Q: What does r²SCAN give for Mg3Sc2O6 in R3m?
A: The C13 is 81.42 GPa, the C33 is 219.2 GPa, the C44 is 61.44 GPa, the Hill-averaged Poisson ratio is 0.314, the longitudinal wave velocity of the polycrystalline aggregate is 8.370 km/s and the speed of sound (shear waves, polycrystal) is 4.359 km/s.

Q: What does PBEsol give for Ta4ZnGaC2 in P-6m2?
A: The average volume per atom is 14.1 A^3/atom.

Task: estimate the TM result for ordered Cs2AuP0.5Sb0.5 in Amm2.
Answer: formation energy from the elements -0.46 eV atom⁻¹

Q: What does HSE06 give for Ti2Se3Te in R3m (remark: doubtful: it includes the strain energy of another functional's geometry)?
A: The formation energy from the elements is -1.04 eV atom⁻¹.

Q: What does PBEsol+SOC give for TiCoNiAl in P4222?
A: The density of electronic states g(E) within roughly 0.4 eV on either side of the Fermi level is 0.835 states/eV per atom and the ΔE relative to the F-43m configuration is 78.68 meV atom⁻¹.

Task: estimate the r²SCAN result for NiAs-type CrTe in P63/mmc.
Answer: density of electronic states g(E) within roughly 0.2 eV on either side of the Fermi level 0.366 states/eV per atom, average Fermi velocity 4.170 10⁵ m/s, near-E_F spin polarization 99.79 % and max. atomic spin moment m_s 3.597 Bohr magnetons
Measurements on CrTe (P63/mmc) find an ordered moment of 2.45 μB (NiAs type, for Cr).

Q: What does PBEsol give for CdHgZn4O6 in P3m1?
A: The average volume per atom is 13.3 A^3/atom.

Task: estimate the SCAN result for FeCo2Al4 in I4/mmm (remark: doubtful).
Answer: density of electronic states g(E) within roughly 0.2 eV on either side of the Fermi level 0.254 states/eV per atom, near-E_F spin polarization -12.01 % and max. atomic spin moment m_s 1.178 Bohr magnetons

Task: estimate the r²SCAN result for Ni4AuSn in C2/m (lattice parameters set to Ni4CuSn values) (remark: doubtful: the average over energy may be far from the value at the Fermi level itself, and can even change the other way).
Answer: density of electronic states g(E) within roughly 0.2 eV on either side of the Fermi level 0.763 states/eV per atom

Q: What does TPSS give for ordered LiO4I0.5Br0.5 in I-4m2?
A: The electron band mass is 0.84 m₀.

Task: estimate the LDA result for ordered BeZnS0.5Te1.5 in R3m (under +3.38% shear between [11-20] and [0001]).
Answer: E_strain 2.424 meV atom⁻¹ and shear stress 1.044 GPa

Task: estimate the PBEsol result for Nb2Cr2CN2 in Imm2 (remark: doubtful).
Answer: density of electronic states g(E) within roughly 0.2 eV on either side of the Fermi level 0.592 states/eV per atom, near-E_F spin polarization 22.93 % and max. atomic spin moment m_s 1.698 Bohr magnetons